Calculated properties

a-SiO<sub>2</sub> (4.1 OH/nm²), band of the O-C stretch of CH3 bonded to O (3 modes per cell) at the reacting site after the step O-H* + Si(nPr)(OMe)3 → O-Si(nPr)(OMe)2* + MeOH, cell covering 1.5 square nanometres
functional: r²SCAN+rVV10
remark: not checked against measurements; one small patch, and a learned potential made the glass; the product may have lower forms
infrared intensity (per cell, field normal to the surface): 77 km/mol

bare Cu2O(111), Si atom (in C8H21N2Si; bonded to H and 2 N, and to O of the surface) of reacted SiH2(NHtBu)2 (split into C8H21N2Si (on Cu and O) and OH (with O from the slab, with no bond to the surface)), coverage 0.81 per nm²
functional: HSE06 ΔSCF on r²SCAN+rVV10 geometries
remark: not checked against measurements; another termination may be more stable; the surface is metastable, as it has a lower form; includes a rearrangement of the slab; other products may be lower
core-level Si 2p3/2 binding-energy shift (relative to Si bonded to 2 H and 2 N in gaseous SiH2(NHtBu)2): 0.78 eV

gaseous SnH3Br, name: bromotrihydridotin
functional: G0W0@ωB97X-D3(BJ)//ωB97X-D3(BJ)
remark: not checked against measurements
binding energy of occupied level 2 (counted from the highest, with levels of like energy grouped): 12.1 eV
binding energy of occupied level 3 (counted from the highest, with levels of like energy grouped): 12.7 eV
binding energy of occupied level 4 (counted from the highest, with levels of like energy grouped): 17.5 eV
binding energy of occupied level 5 (counted from the highest, with levels of like energy grouped): 23.9 eV

reaction Ir(C2H4)2(acac)* → Ir(C2H4)2* + acac* on Ir(211) precovered with 7.7 NH per nm², 1.82 nm² cell, acac: acetylacetonate
functional: RPBE//rev-vdW-DF2
remark: the barrier may be far too high, as the path may not begin at the reactant's lowest pose; DFT didn't follow the whole path
energy of the transition state relative to the gas-phase reactant: 2.80 eV

the reaction Ti(CH3)Cl3* → Ti(CH2)Cl3* + H* on Si-terminated C54-TiSi2(111) precovered with 17.6 Ti per nm², 1.36 nm² cell
functional: RPBE//rev-vdW-DF2
remark: the program warned about an electronic state; it may split as it lands
activation barrier from the adsorbed reactant: 0.44 eV

CuAl2 (space group I4/mcm), Re migration by the vacancy mechanism, on Al's site, paired with a vacancy of Al
functional: r2SCAN
Bader charge of Re (at the transition state): -2.10 e
magnetic moment of Re (at the transition state): 0 μB
relaxation volume (at the transition state): -9.9 Å³
shortest Re-Cu distance (at the transition state): 2.51 Å
shortest Re-Al distance (at the transition state): 2.70 Å

Y:HfO<sub>2</sub> (polar Pca2_1, 12.5% cation substitution, dopants clustered on adjacent sites, compensating vacancies on 3.12% of O sites), unstressed, Hf<sub>28</sub>Y<sub>4</sub>O<sub>62</sub> simulation cell, polarization switching of 32 f.u. along the lowest unconstrained path identified
functional: r²SCAN+rVV10
remark: not checked against measurements
switching barrier: 25.5 meV per formula unit

zinc oxide (ZnO), Zn-site Cu, 1 × 10^20 defects per cm^3, each with charge +1 and 2 unpaired electrons, no scattering by free carriers, mean over crystal directions
functional: PBEsol (partly with r²SCAN force constants) + T-matrix and Boltzmann transport
remark: the same calculation in r2SCAN missed its lab check on dopants that give free carriers; the defect's scattering is probably a little low; leaves out scattering by the defect's spin or reorientation; the change in the bonds probably reaches beyond the atoms calculated; from a small supercell, whose images affect the defect strongly; sensitive to a small gap between the defect's levels
lattice thermal conductivity at 200 K: 55.5 W/(m K)
lattice thermal conductivity at 400 K: 26.6 W/(m K)
lattice thermal conductivity at 600 K: 16.7 W/(m K)